Task: estimate the GGA-PBEsol result for TiO<sub>2</sub>:La (rutile, 2 La_Ti + 1 V_O in 8 f.u.) (lowest-energy configuration found, (110) film epitaxially strained to SnO<sub>2</sub>, space group P1, axes of the ideal rutile cell with a ≤ b) (remark: the same calculation in r2SCAN+rVV10 missed its lab check; the rutile cell is probably only metastable; the rutile cell is partly reconstructed; functionals disagree on how polar it is; for one orientation of the dopants; r2SCAN+rVV10 missed a lab check of how strain shifts anatase's soft mode; undoped rutile TiO2 comes out much too soft).
Answer: frequency of the a-polarised soft phonon 151 cm-1, frequency of the b-polarised soft phonon 141 cm-1, frequency of the soft mode polarized along c 67 cm-1, relative contribution of the soft mode to the lattice dielectric constant along a 0.11, soft-mode fraction of the ionic dielectric constant along b 0.08 and relative contribution of the soft mode to the lattice dielectric constant along c 0.11

Task: estimate the LDA result for TiO<sub>2</sub>:Al (rutile, 2 Al_Ti + 1 V_O in 16 f.u.) (lowest-energy configuration found, (110) film epitaxially strained to MoO<sub>2</sub>, space group P1, axes of the ideal rutile cell with a ≤ b) (remark: the same calculation in r2SCAN+rVV10 missed its lab check; the rutile cell can't hold a distortion that may lower it; functionals disagree on whether it's polar; for one orientation of the dopants; the cell is polar, so this may be a frozen ferroelectric's response; r2SCAN+rVV10 missed a lab check of how strain shifts anatase's soft mode; undoped rutile TiO2 comes out much too soft).
Answer: frequency of the a-polarised soft phonon 46 cm-1, frequency of the b-polarised soft phonon 46 cm-1, frequency of the soft mode polarized along c 46 cm-1, relative contribution of the soft mode to the lattice dielectric constant along a 0.26, soft-mode fraction of the ionic dielectric constant along b 0.26 and relative contribution of the soft mode to the lattice dielectric constant along c 0.26

Q: What does r2SCAN+rVV10 give for an anatase cell of 8 TiO<sub>2</sub> units in which scandium replaces 2 of the titanium atoms and 1 oxygen atom is missing (most stable configuration found, fully relaxed cell, P1 symmetry, ideal anatase axes with a ≤ b) (remark: this method missed its lab check; the anatase cell is probably only metastable; the anatase cell is partly reconstructed)?
A: The frequency of the a-polarised soft phonon is 400 cm-1, the frequency of the b-polarised soft phonon is 342 cm-1, the frequency of the soft mode polarized along c is 239 cm-1, the relative contribution of the soft mode to the lattice dielectric constant along a is 0.17, the soft-mode fraction of the ionic dielectric constant along b is 0.12 and the relative contribution of the soft mode to the lattice dielectric constant along c is 0.11.

Task: estimate the LDA result for Hf-alloyed BaTiO<sub>3</sub> perovskite with 2 Hf on the Ti sublattice per 8 formula units (single SQS, zero stress, space group Cm, pseudocubic a ≤ b ≤ c) (remark: the same calculation in r2SCAN+rVV10 missed its lab check; the cell is polar, so this may be a frozen ferroelectric's response).
Answer: frequency of the a-polarised soft phonon 164 cm-1, frequency of the b-polarised soft phonon 164 cm-1, frequency of the soft mode polarized along c 161 cm-1, relative contribution of the soft mode to the lattice dielectric constant along a 0.15, soft-mode fraction of the ionic dielectric constant along b 0.15 and relative contribution of the soft mode to the lattice dielectric constant along c 0.33

Q: What does r2SCAN+rVV10 give for rutile TiO<sub>2</sub> with 2 Ti replaced by Te in a supercell of 8 formula units (one SQS supercell relaxed to zero stress, Cm symmetry, parent rutile axes, a ≤ b) (remark: this method missed its lab check; the cell is polar, so this may be a frozen ferroelectric's response; undoped rutile TiO2 comes out much too soft)?
A: The frequency of the a-polarised soft phonon is 35 cm-1, the frequency of the b-polarised soft phonon is 35 cm-1, the frequency of the soft mode polarized along c is 63 cm-1, the relative contribution of the soft mode to the lattice dielectric constant along a is 0.69, the soft-mode fraction of the ionic dielectric constant along b is 0.69 and the relative contribution of the soft mode to the lattice dielectric constant along c is 0.58.

Q: What does LDA give for a perovskite SrTiO<sub>3</sub> supercell of 8 formula units with 2 Sr replaced by La and another 1 Sr removed (zero-stress geometry in P-4m2, lowest-energy atomic arrangement found, axes chosen so that a<sub>pc</sub> ≤ b<sub>pc</sub> ≤ c<sub>pc</sub>) (remark: the same calculation in r2SCAN+rVV10 missed its lab check; omits the quantum motion that keeps real SrTiO3 non-polar)?
A: The frequency of the a-polarised soft phonon is 42 cm-1, the frequency of the b-polarised soft phonon is 42 cm-1, the frequency of the soft mode polarized along c is 50 cm-1, the relative contribution of the soft mode to the lattice dielectric constant along a is 0.10, the soft-mode fraction of the ionic dielectric constant along b is 0.10 and the relative contribution of the soft mode to the lattice dielectric constant along c is 0.21.

Task: estimate the r2SCAN+rVV10 result for anatase-type TiO<sub>2</sub> ((101)-oriented film under +2% biaxial strain, space group C2/m, axes of the ideal anatase cell) (remark: this method missed its lab check; r2SCAN+rVV10 missed a lab check of how strain shifts anatase's soft mode).
Answer: frequency of the a-polarised soft phonon 266 cm-1, frequency of the b-polarised soft phonon 185 cm-1, frequency of the soft mode polarized along c 328 cm-1, relative contribution of the soft mode to the lattice dielectric constant along a 0.78, soft-mode fraction of the ionic dielectric constant along b 0.93 and relative contribution of the soft mode to the lattice dielectric constant along c 0.98

Q: What does GGA-PBEsol give for BaTiO<sub>3</sub> perovskite ((001) film clamped to the lattice of SrMoO3, space group Cm, pseudocubic axes a ≤ b) (remark: the same calculation in r2SCAN+rVV10 missed its lab check; the cell is polar, so this may be a frozen ferroelectric's response; r2SCAN+rVV10 missed a lab check of how strain shifts anatase's soft mode)?
A: The frequency of the a-polarised soft phonon is 124 cm-1, the frequency of the b-polarised soft phonon is 124 cm-1, the frequency of the soft mode polarized along c is 147 cm-1, the relative contribution of the soft mode to the lattice dielectric constant along a is 0.60, the soft-mode fraction of the ionic dielectric constant along b is 0.60 and the relative contribution of the soft mode to the lattice dielectric constant along c is 0.22.

Q: What does r2SCAN+rVV10 give for the anatase polymorph of TiO<sub>2</sub> doped substitutionally with 1 Ca (for Ti) and interstitially with 2 H per 16 formula units (most stable configuration found, fully relaxed cell, C2 symmetry, ideal anatase axes with a ≤ b) (remark: this method missed its lab check)?
A: The frequency of the a-polarised soft phonon is 263 cm-1, the frequency of the b-polarised soft phonon is 263 cm-1, the frequency of the soft mode polarized along c is 57 cm-1, the relative contribution of the soft mode to the lattice dielectric constant along a is 0.17, the soft-mode fraction of the ionic dielectric constant along b is 0.17 and the relative contribution of the soft mode to the lattice dielectric constant along c is 0.11.

Q: What does r2SCAN+rVV10 give for rutile-phase TiO<sub>2</sub> ((111) epi film at 25% of full lattice-matching strain to MoO<sub>2</sub>, sp. gr. C2/c, ideal rutile coordinates with a ≤ b) (remark: this method missed its lab check; r2SCAN+rVV10 missed a lab check of how strain shifts anatase's soft mode; undoped rutile TiO2 comes out much too soft)?
A: The frequency of the a-polarised soft phonon is 95 cm-1, the frequency of the b-polarised soft phonon is 95 cm-1, the frequency of the soft mode polarized along c is 83 cm-1, the relative contribution of the soft mode to the lattice dielectric constant along a is 0.25, the soft-mode fraction of the ionic dielectric constant along b is 0.25 and the relative contribution of the soft mode to the lattice dielectric constant along c is 0.33.

Q: What does LDA give for La/Al co-doped SrTiO<sub>3</sub> perovskite (1 La replacing Sr and 1 Al replacing Ti per 4 f.u.) ((110) thin film with +2% in-plane biaxial strain, most stable arrangement tested, P1 phase, a ≤ b in pseudocubic notation) (remark: the same calculation in r2SCAN+rVV10 missed its lab check; functionals disagree on how polar it is; for one orientation of the dopants; the cell is polar, so this may be a frozen ferroelectric's response; r2SCAN+rVV10 missed a lab check of how strain shifts anatase's soft mode; omits the quantum motion that keeps real SrTiO3 non-polar)?
A: The frequency of the a-polarised soft phonon is 81 cm-1, the frequency of the b-polarised soft phonon is 68 cm-1, the frequency of the soft mode polarized along c is 130 cm-1, the relative contribution of the soft mode to the lattice dielectric constant along a is 0.48, the soft-mode fraction of the ionic dielectric constant along b is 0.18 and the relative contribution of the soft mode to the lattice dielectric constant along c is 0.43.

Q: What does r2SCAN+rVV10 give for SrHfO<sub>3</sub> perovskite ((110)-oriented film under 0% biaxial strain, space group P-1, pseudocubic setting with a ≤ b) (remark: this method missed its lab check; r2SCAN+rVV10 missed a lab check of how strain shifts anatase's soft mode)?
A: The frequency of the a-polarised soft phonon is 131 cm-1, the frequency of the b-polarised soft phonon is 135 cm-1, the frequency of the soft mode polarized along c is 135 cm-1, the relative contribution of the soft mode to the lattice dielectric constant along a is 0.23, the soft-mode fraction of the ionic dielectric constant along b is 0.11 and the relative contribution of the soft mode to the lattice dielectric constant along c is 0.12.

Q: What does GGA-PBEsol give for rutile TiO2 with 2 Al for Ti and 1 O vacancy in 12 formula units (lowest arrangement found, stress-free, space group Pm, the ideal rutile cell's axes a ≤ b) (remark: the same calculation in r2SCAN+rVV10 missed its lab check; the cell is polar, so this may be a frozen ferroelectric's response; undoped rutile TiO2 comes out much too soft)?
A: The frequency of the a-polarised soft phonon is 77 cm-1, the frequency of the b-polarised soft phonon is 77 cm-1, the frequency of the soft mode polarized along c is 32 cm-1, the relative contribution of the soft mode to the lattice dielectric constant along a is 0.15, the soft-mode fraction of the ionic dielectric constant along b is 0.15 and the relative contribution of the soft mode to the lattice dielectric constant along c is 0.43.

Task: estimate the r2SCAN+rVV10 result for MgO in the rock-salt structure with Be occupying 1 of the 16 Mg sites in the cell ((001) film clamped to the lattice of NbN, space group Cm, pseudocubic axes a ≤ b) (remark: this method missed its lab check; r2SCAN+rVV10 missed a lab check of how strain shifts anatase's soft mode).
Answer: frequency of the a-polarised soft phonon 220 cm-1, frequency of the b-polarised soft phonon 220 cm-1, frequency of the soft mode polarized along c 494 cm-1, relative contribution of the soft mode to the lattice dielectric constant along a 0.17, soft-mode fraction of the ionic dielectric constant along b 0.17 and relative contribution of the soft mode to the lattice dielectric constant along c 0.11

Task: estimate the r2SCAN+rVV10 result for a rutile-type TiO<sub>2</sub>–SiO<sub>2</sub> superlattice with (100) interfaces (m = 3 and n = 3 cation layers, stress σ = 0, SG P2/m, parent rutile basis) (remark: this method missed its lab check; undoped rutile TiO2 comes out much too soft).
Answer: frequency of the a-polarised soft phonon 330 cm-1, frequency of the b-polarised soft phonon 222 cm-1, frequency of the soft mode polarized along c 122 cm-1, relative contribution of the soft mode to the lattice dielectric constant along a 0.63, soft-mode fraction of the ionic dielectric constant along b 0.26 and relative contribution of the soft mode to the lattice dielectric constant along c 0.23

Task: estimate the r2SCAN+rVV10 result for SrSnO<sub>3</sub> perovskite (biaxially strained (001) film, ε = +3%, Pnma structure, pseudocubic axes a<sub>pc</sub> ≤ b<sub>pc</sub>) (remark: this method missed its lab check; r2SCAN+rVV10 missed a lab check of how strain shifts anatase's soft mode).
Answer: frequency of the a-polarised soft phonon 133 cm-1, frequency of the b-polarised soft phonon 133 cm-1, frequency of the soft mode polarized along c 133 cm-1, relative contribution of the soft mode to the lattice dielectric constant along a 0.25, soft-mode fraction of the ionic dielectric constant along b 0.25 and relative contribution of the soft mode to the lattice dielectric constant along c 0.45